DFT results

Calculations on CsAgMgTe2 [I-4m2] (+1.5% uniaxial strain along [100]) with r2SCAN meta-GGA (remark: without LO-TO splitting) yield a highest phonon wavenumber at q = 0 (without LO–TO splitting) of 245 cm-1.